crystal & space group & case & theory & remark & result \\
\hline
hydroxylated α-Al$_2$O$_3$(0001) (15.3 bridging OH/nm²) & - & band of the antisymmetric Hf-Cl stretch of Cl bonded to Hf (one mode per cell) at the reacting site after the step O-H* + HfCl4 → O-HfCl3* + HCl, cell area 1.4 nm² & r²SCAN+rVV10 & the product may have lower forms; less sure, as it couples to atoms that were held & band composition (share of the assigned motion) 73 % \\
CHC adsorbed on Hf/N-terminated HfN(100) & - & - & optB88-vdW//rev-vdW-DF2 & the same calculation in rev-vdW-DF2 missed its lab check; the program warned about an electronic state & formation energy ΔE$_f$ with respect to gaseous CH$_4$ and H$_2$ 2.90 eV \\
an O vacancy near the interface of Al2O3 on 4H-SiC(0001) & - & 3.4 Å into the amorphous Al2O3 from interface 1, the Si face, (0001), of 4H-SiC against Al2O3, at a site bonded to 3 Al & HISS & one site in one model; one charge is only metastable; includes a wider rearrangement of the stack; not converged with the cell's size; a lower structure may be missing; the same calculation in HSE06 missed its lab check & E(+2/+1) − E$_V$ in terms of the 4H-SiC valence band edge 3.68 eV \\
a-In-Ga-O (cation ratio In:Ga = 1:2) & - & O atom (neighbours Ga at 1.89 Å (which has 4 O), Ga at 2.01 Å (5 O), In at 2.16 Å (5 O), In at 2.37 Å (3 O); 4.93 Å from the defect) at an O vacancy holding one H (charge 0; as H on metal; the missing O was bonded to 2 In and 1 Ga; nearest metals Ga at 1.6 Å, In at 2.2 Å, In at 2.7 Å, Ga at 3.1 Å and Ga at 3.4 Å) & r²SCAN & not checked against measurements; a learned potential made the glass; this form is never the stable one in HSE06 & isotropic component of the ¹⁷O hyperfine tensor -79.0 MHz; ¹⁷O hyperfine principal value (smallest in magnitude) -68.0 MHz; principal ¹⁷O hyperfine coupling constant of intermediate magnitude -69.0 MHz; ¹⁷O hyperfine coupling A$_{zz}$ (largest-magnitude principal value) -100 MHz \\
MoC & P-6m2 & Ru migration by the vacancy mechanism, on C's site, paired with a vacancy of C & optB86b-vdW on r²SCAN geometries & not checked against measurements; may not be converged with the cell's size; the host rearranges differently round the pair and the lone vacancy & solute–vacancy binding energy (positive = attractive) 1.40 eV \\
gaseous Te(CF3)Cl & - & name: chloro(trifluoromethyl)tellurium & ωB97X-D3(BJ) & - & stockholder (Hirshfeld) charge on Te 0.21 e; trifluoromethyl group charge (Hirshfeld) -0.09 e; stockholder (Hirshfeld) charge on Cl -0.12 e \\
bare InP(110) & - & surface P atom (bonded to 3 In; level with the surface's top heavy atom; one of 6 alike) & r²SCAN on r²SCAN+rVV10 geometries & - & Bader atomic charge q(P) in the electronic ground state -0.80 e; P Bader charge (core-hole state, incl. hole charge) -0.83 e \\
gas-phase dissociative electron attachment e⁻ + InMe(PH3) → InMe⁻ + PH3 & - & - & B2GP-PLYP-D3(BJ)//ωB97X-D3(BJ) & not checked against measurements & minimum energy thermochemically required for the reaction at 0 K 0.07 eV \\
lanthanum and tantalum co-doped HfO$_2$, antipolar orthorhombic phase (Pbca), at 3.12% and 3.12% of cation sites, respectively & - & zero external stress, random alloy modelled by one Hf$_{30}$LaTaO$_{64}$ SQS & r²SCAN+rVV10 & - & mean La charge state from Bader partitioning, positive for electron loss 2.15 e; mean Hf charge state from Bader partitioning, positive for electron loss 2.73 e; mean Ta charge state from Bader partitioning, positive for electron loss 3.04 e; mean O charge state from Bader partitioning, positive for electron loss -1.36 e \\
Nb(CH$_3$)$_3$(a) → Nb(CH$_3$)$_2$(a) + CH$_3$(a) at the Si-terminated NbSi$_2$(10$\bar{1}$2) surface & - & - & harmonic transition-state theory on rev-vdW-DF2 & this method missed its lab check on barriers; the surface itself rearranges; an earlier saddle may be higher; only an estimate, as no saddle converged & log10(k$_1$/s⁻¹), forward step, T = 200 °C 11.1; log10(k$_1$/s⁻¹), forward step, T = 300 °C 11.5; log10(k$_1$/s⁻¹), forward step, T = 400 °C 11.8 \\
diamond-cubic Ge & - & Li interstitial (Li$_{\mathrm{i}}$), in the q = +1 charge state & r²SCAN + T-matrix & not checked against measurements & resonant frequency of phonon–defect scattering 3.7 THz \\
the 180° domain wall on (10-10) in wurtzite Ga0.833B0.167N & - & the zigzag inversion boundary IDB*, one random arrangement of 216 sites & LDA on r²SCAN+rVV10 geometries & not checked against measurements & DW energy 373 mJ/m²; mean energy barrier for one-step propagation of a planar domain wall 607 mJ/m² \\
a-InGaZnO$_4$ (cooling rate 3 K/ps) & - & Zn atom (bonded to 4 O at 1.92 to 1.95 Å), quenched sample no. 5, free of defects & r²SCAN with semicore states & such values missed their lab check; a learned potential made the glass & zinc-67 quadrupolar coupling C_Q 12.6 MHz \\
L21 YAu$_2$In & - & - & PBEsol + Boltzmann transport with electron-phonon scattering & the same calculation in r2SCAN missed its lab check on Hall coefficients for a constant mean free path; the phonons aren't converged & ordinary Hall effect (OHE) coefficient at 295 K (weak field, negative for electrons) 0.384 ×10⁻¹⁰ m³/C; phonon-limited Hall mobility μ$_H$ at 295 K 2.0 cm2/V·s \\
gas-phase dissociation SiEt3Cl⁺ → SiEt3⁺ + Cl & - & - & ωB97M-V//ωB97X-D3(BJ) & not checked against measurements & reaction energy for dissociation at 0 K 1.96 eV \\
gas-phase ion-pair formation e⁻ + GeH3(vinyl) → GeH3⁻ + C2H3⁺ + e⁻ & - & - & ωB97M-V//ωB97X-D3(BJ) & not checked against measurements & minimum energy thermochemically required for the reaction at 0 K 10.45 eV \\
bare, unpassivated (001) surface of the monoclinic polymorph of WO$_3$ & - & - & PBEsol ΔSCF on r²SCAN+rVV10 geometries & its lab check passed, but had no case like this; its calibration, in a metal, may not carry over & W 4f7/2 binding energy (interior line, about 8 Å deep, referenced to the vacuum level, calibrated to one measured line) 41.08 eV \\
Lu$_6$Ni$_2$Sn & Immm & r2SCAN-optimized geometry with lattice parameters a < b < c & r²SCAN with spin–orbit coupling & - & ρλ along the a axis at constant λ 41.6 ×10⁻¹⁶ Ω m²; ρ₀λ product along b (constant mean free path approximation) 50.6 ×10⁻¹⁶ Ω m²; ρ₀λ product along c (constant mean free path approximation) 49.1 ×10⁻¹⁶ Ω m²; ratio λ/⟨σ⟩ of mean free path to direction-averaged conductivity (constant λ) 46.8 ×10⁻¹⁶ Ω m² \\
NiAl & Pm$\bar{3}$m & unsupported (110) film with a thickness of 0.61 nm, made, 3 atomic planes, ordered array of 8.6 N adatoms per nm² on the upper surface, at 300 K, current flow in the [1$\bar{1}$0] direction & RPBE on rescaled r²SCAN geometries & not checked against measurements & G$_{ball}$/W 3.83 G₀/nm; area-normalized ballistic conductance 0.480 ×10¹⁵ S/m²; ballistic G/A as a fraction of the bulk value 0.481; conductivity relative to bulk at the same constant relaxation time 0.191; ballistic conductance normalized to the clean-film value in the same crystallographic direction 0.545 \\
dried amorphous SiO2, with strained, exposed Si and 1.4 free OH per nm² & - & surface Si atom (bonded to 3 O, and to O of the adsorbate; 1.5 Å below the adsorbate-free surface's top heavy atom) beside reacted HCOOH (split into CHO2 (on Si) and H (on O)), coverage 0.69 per nm² & r²SCAN on r²SCAN+rVV10 geometries & one small patch, and a learned potential made the glass; the surface is metastable, as it has a lower form; other products may be lower & Bader atomic charge q(Si) in the electronic ground state 3.23 e; Si Bader charge (core-hole state, incl. hole charge) 3.48 e \\
third transition state in the aqueous cleavage of the Si-O bond of SiF3-OSi(OH)3 (a cluster model of SiO2) by water (helped by NH3) & - & 3 further explicit waters, etchant at 1 mol/L, associative path; at this point: Si-O forms & ωB97M-V/SMD//B3LYP-D4 & - & Wiberg bond index of the Si–O bond to the leaving group 0.62; IAO partial charge of the central Si 1.99 e; net atomic charge of the leaving O from IAO population analysis -1.04 e; Wiberg bond order (WBO) of the forming silicon–oxygen bond 0.06 \\
N$_2$H$_4$ adsorbed on Mo(110) with an O precoverage of 10.7 nm⁻² & - & surface cell area 1.12 nm² & RPBE//rev-vdW-DF2 & the same calculation in rev-vdW-DF2 missed its lab check on clean surfaces; the layer has a lower arrangement that the search missed & adsorbate binding energy (negative = attractive) -0.94 eV; change in adsorption energy relative to the clean surface (positive = weaker binding) -0.03 eV \\
gas-phase dissociative ionization e⁻ + ReO3(OMe) → ReO2(OMe)⁺ + O + 2 e⁻ & - & - & r²SCAN-D4//ωB97X-D3(BJ) & not checked against measurements & minimum energy thermochemically required for the reaction at 0 K 15.11 eV \\
Ruddlesden–Popper (RP) compound Ca$_2$TiO$_4$ & - & Pbca phase, (001) film at a biaxial misfit strain of 0%, ideal RP parent-cell axes with a ≤ b & PBEsol on r²SCAN+rVV10 geometries & not checked against measurements & average calcium Born charge along a 2.32 e; average Z*$_{bb}$(Ca) 2.32 e; mean cc component of the Born effective charge tensor of Ca 2.68 e; average titanium Born charge along a 6.82 e; average Z*$_{bb}$(Ti) 6.82 e; mean cc component of the Born effective charge tensor of Ti 5.22 e \\
bare W(110) & - & reaction SiMe2(NMe2)2 → C6H17N2Si* + H* (by C-H scission; SiMe2(NMe2)2 = bis(dimethylamino)dimethylsilane), 1.13 nm² cell & optB88-vdW//r²SCAN+rVV10 & not checked against measurements & ΔE$_{rxn}$ (separated reactants → adsorbed products) -1.99 eV \\
wurtzite AlN with Li on 16.7% of the cation sites and V on 16.7% of the cation sites & - & stress-free, one quasi-random Al32Li8V8N48 cell & HSE06 & this method missed its lab check; only r2SCAN+rVV10 found the lowest electronic state & computed band gap (counting any defect levels) 0.7 eV \\
O-adsorbed Ru(10$\bar{1}$0) (θ = 8.7 O/nm², initially adsorbate-free surface) & - & removal of one surface atom as Ru(g), 0.92 nm² surface cell & RPBE//r²SCAN+rVV10 & not checked against measurements; an upper bound; r2SCAN+rVV10's magnetism here may be an artefact & ΔE$_{rem}$ (minimum over sites found, any ligands supplied by the surface) 6.93 eV \\
Al(111) whose terrace holds 3.6 F atoms per nm² & - & etch step *AlF + *F → AlF2(g) (the Al is an adatom, and takes F from the terrace), 1.10 nm² surface cell & r²SCAN+rVV10 & not checked against measurements; a lower path may exist; the open-shell product is less sure; the saddle may be that of another motion & highest overall barrier between any state and a later state, with the desorption step counted 2.26 eV \\
AlMe2Cl adsorbed on zinc-blende ZnS(110), with one H2S for each top Zn, a third of them split into SH and H & - & coverage 0.82 per nm², intact & rev-vdW-DF2//r²SCAN+rVV10 & not checked against measurements; counts from the monomer, though the vapour can be largely dimers & electronic adsorption energy ΔE$_{ads}$, exothermic negative -1.19 eV \\
gas-phase dissociation InH2(iPr) → InH(iPr) + H & - & - & r²SCAN-D4//ωB97X-D3(BJ) & not checked against measurements & dissociation energy at 0 K 2.82 eV \\
gas-phase reaction GaF$_3$ + N$_2$H$_4$ → Ga(NH$_2$NH)F$_2$ + HF & - & - & PW6B95-D3(BJ)//ωB97X-D3(BJ) & - & Δ$_r$H(298 K) 30.1 kJ/mol \\
gaseous RuCp⁻ & - & anion of: (cyclopentadienyl)ruthenium & ωB97M-V//ωB97X-D3(BJ) & a ground state's spin is unsure & lowest-energy spin multiplicity 5 \\